{"compound": "gas-phase oxidative addition MoCp2 + CH4 → MoH(CH3)Cp2", "method": "r2SCAN-D4//ωB97X-D3(BJ)", "remark": "the same calculation in ωB97M-V missed its lab check on activation energies", "enthalpic barrier at 298 K from infinitely separated reactants along the singlet reaction path [kJ mol⁻¹]": 47.9}
{"compound": "gas-phase reaction CH2CHI → C2H2 + HI", "method": "r2SCAN+rVV10//PBE0-D3(BJ)", "remark": "the same calculation in ωB97M-V missed its lab check on main-group barriers", "activation enthalpy at 298 K (one step) [kJ mol⁻¹]": 236.2}
{"compound": "gas-phase reaction WF6 + H2 → WHF5 + HF", "method": "CCSD(T)//PBE0-D3(BJ)", "remark": "not checked against measurements", "enthalpy of activation at 298 K (one step, relative to separated reactants) [kJ mol⁻¹]": 196.8}
{"compound": "gas-phase reaction Te(OtBu)2 + H2O → Te(OH)(OtBu) + tBuOH", "method": "ωB97M(2)//ωB97M-V", "remark": "not checked against measurements; the barrier from the reactants' complex may be much higher", "enthalpy of activation at 298 K (one step, relative to separated reactants) [kJ mol⁻¹]": 62.6}
{"compound": "gas-phase reaction Al(C2H5)I2 → AlHI2 + C2H4", "method": "r2SCAN-D4//PBE0-D3(BJ)", "remark": "the same calculation in ωB97M-V missed its lab check on main-group barriers; the saddle lies below the separated products", "activation enthalpy at 298 K (one step) [kJ mol⁻¹]": 131.6}
{"compound": "the gas-phase reaction OsCp2 + HF → OsCpF + CpH", "method": "PBE0-D3(BJ)", "remark": "not checked against measurements; the saddle lies below the separated products; the barrier from the reactants' complex may be much higher", "enthalpy of activation at 298 K (one step, relative to separated reactants) [kJ mol⁻¹]": 188.3, "activation entropy at 298 K and 1 bar for a single step, relative to separated reactants [J/(mol K)]": -116}
{"compound": "bimolecular gas-phase exchange SiCl(CH3)3 + SiH2Cl2 → SiCl2(CH3)2 + SiH2ClCH3", "method": "CCSD(T)//ωB97X-D3(BJ)", "remark": "not checked against measurements", "enthalpic barrier at 298 K from infinitely separated reactants along the singlet reaction path [kJ mol⁻¹]": 243.6}
{"compound": "gas-phase reaction Hf(NHEt)(NMe2)3 → HfH(NMe2)3 + HN=CHMe", "method": "ωB97M-V//PBE0-D3(BJ)", "remark": "not checked against measurements; the saddle lies below the separated products", "enthalpy of activation at 298 K (one step) [kJ mol⁻¹]": 153.4, "G_TS − G_reactants at 298 K and 1 bar, single step [kJ mol⁻¹]": 161, "G_TS − G_reactants at 500 K and 1 bar, single step [kJ mol⁻¹]": 164, "G_TS − G_reactants at 700 K and 1 bar, single step [kJ mol⁻¹]": 166}
{"compound": "gas-phase reaction P(vinyl)3 → PH(vinyl)2 + C2H2", "method": "ωB97M-V//PBE0-D3(BJ) in PySCF", "remark": "not checked against measurements", "enthalpy of activation at 298 K (one step) [kJ mol⁻¹]": 292.6}
{"compound": "gas-phase reaction Ru(cymene) + Si(NH2)4 → RuH(NHSi(NH2)3)(cymene)", "system": "second reactant: a molecular model of an amino group; surface modeled: silicon nitride; cymene: p-cymene", "method": "PW6B95-D3(BJ)//ωB97X-D3(BJ) (ωB97X-V for some structures)", "remark": "not checked against measurements; another of the model's groups binds in the highest saddle, which may lie too low", "enthalpic barrier at 298 K from infinitely separated reactants along the singlet reaction path [kJ mol⁻¹]": -89.5}
{"compound": "gas-phase reaction Si(CH3)3(N(C(CH3)(NCH3))(CH3)) → CH3NC(CH3)NCH2 + SiH(CH3)3", "method": "ωB97M(2)//PBE0-D3(BJ)", "remark": "the same calculation in ωB97M-V missed its lab check on main-group barriers", "activation enthalpy at 298 K (one step) [kJ mol⁻¹]": 308.4}
{"compound": "the gas-phase reaction TiI4 + H2 → TiHI3 + HI", "method": "ωB97M(2)//PBE0-D3(BJ)", "remark": "not checked against measurements; the saddle lies below the separated products", "enthalpy of activation at 298 K (one step, relative to separated reactants) [kJ mol⁻¹]": 185.0}
{"compound": "gas-phase reaction SnMe3(NHiPr) → SnHMe3 + HN=CMe2", "method": "CCSD(T)//PBE0-D3(BJ)", "remark": "not checked against measurements", "enthalpy of activation at 298 K (one step) [kJ mol⁻¹]": 237.2}
{"compound": "gas-phase reaction ZrF4 + HCOOH → Zr(HCOO)F3 + HF", "method": "PBE0-D3(BJ)//ωB97X-D3(BJ)", "remark": "the same calculation in ωB97M-V missed its lab check on activation energies; the saddle lies below the separated products", "enthalpic barrier at 298 K from infinitely separated reactants along the singlet reaction path [kJ mol⁻¹]": -8.4}
{"compound": "gas-phase protolysis NiCp2 + HCl → NiCpCl + CpH", "method": "ωB97M-V//ωB97X-D3(BJ)", "remark": "this method missed its lab check on activation energies; part of the path wasn't followed, so the barrier may be higher", "activation enthalpy at 298 K relative to the separated reactants on the triplet surface [kJ mol⁻¹]": 53.9}
{"compound": "the gas-phase reaction Al(CH3CH(CH3)O)(CH3)2 + Si(O)(OSiH3)3 → Al(CH3CH(CH2)O)(CH3)2 + Si(OH)(OSiH3)3", "system": "second reactant: a molecular model of a non-bridging oxygen, which is an Si-O radical; surface modeled: silica", "method": "PW6B95-D3(BJ)//ωB97X-D3(BJ)", "remark": "not checked against measurements; the saddle lies below the separated products", "enthalpy of activation at 298 K (doublet pathway, from separated reactants) [kJ mol⁻¹]": -137.0}
{"compound": "gas-phase reaction CH3CH2OH + Si(O)(OSiH3)3 → CH2CH2OH + Si(OH)(OSiH3)3", "system": "second reactant: a molecular model of a non-bridging oxygen, which is an Si-O radical; surface modeled: silica", "method": "PW6B95-D3(BJ)//ωB97X-D3(BJ)", "remark": "not checked against measurements", "enthalpy of activation at 298 K (doublet pathway, from separated reactants) [kJ mol⁻¹]": -32.1}
{"compound": "gas-phase reaction Zn(vinyl)2 → ZnH(vinyl) + C2H2", "method": "ωB97M(2)//PBE0-D3(BJ)", "remark": "not checked against measurements", "enthalpy of activation at 298 K (one step) [kJ mol⁻¹]": 234.9}
{"compound": "O-atom transfer MoO2Cl2(g) + CO(g) → MoOCl2(g) + CO2(g)", "method": "r2SCAN-D4//ωB97X-D3(BJ)", "remark": "the same calculation in ωB97M-V missed its lab check on activation energies", "activation enthalpy at 298 K relative to the separated reactants on the triplet surface [kJ mol⁻¹]": 244.7}
{"compound": "gas-phase reaction ZrF4 + CH3OH → Zr(CH3O)F3 + HF", "method": "ωB97M-V//ωB97X-D3(BJ)", "remark": "this method missed its lab check on activation energies; the saddle lies below the separated products", "enthalpic barrier at 298 K from infinitely separated reactants along the singlet reaction path [kJ mol⁻¹]": -6.1}
{"compound": "gas-phase reaction HfI4 + Si(OH)(OSiH3)3 → Hf(OSi(OSiH3)3)I3 + HI", "system": "second reactant: a molecular model of a lone silanol; surface modeled: silica", "method": "ωB97M-V//ωB97X-D3(BJ)", "remark": "not checked against measurements; another of the model's groups binds in the highest saddle, which may lie too low", "enthalpic barrier at 298 K from infinitely separated reactants along the singlet reaction path [kJ mol⁻¹]": -23.6}
{"compound": "gas-phase reaction Ru(EtCp)(dmpd) + Si(NH2)4 → Ru(NHSi(NH2)3)(dmpd) + EtCpH", "system": "second reactant: a molecular model of an amino group; surface modeled: silicon nitride; EtCpH: 1-ethylcyclopentadiene, dmpd: 2,4-dimethylpentadienyl", "method": "r2SCAN-D4//ωB97X-D3(BJ)", "remark": "not checked against measurements; the saddle lies below the separated products; another of the model's groups binds in the highest saddle, which may lie too low", "enthalpic barrier at 298 K from infinitely separated reactants along the singlet reaction path [kJ mol⁻¹]": 128.1}
{"compound": "bimolecular gas-phase exchange GaF3 + SiH2Cl2 → GaHF2 + SiHCl2F", "method": "PBE0-D3(BJ)//ωB97X-D3(BJ)", "remark": "not checked against measurements", "enthalpic barrier at 298 K from infinitely separated reactants along the singlet reaction path [kJ mol⁻¹]": 0.6}
{"compound": "gas-phase reaction P(NMe2)3 + H2O → P(NMe2)2(OH) + HNMe2", "method": "PBE0-D3(BJ)", "remark": "not checked against measurements; the barrier from the reactants' complex may be much higher", "enthalpy of activation at 298 K (one step, relative to separated reactants) [kJ mol⁻¹]": 119.4, "activation entropy at 298 K and 1 bar for a single step, relative to separated reactants [J/(mol K)]": -167}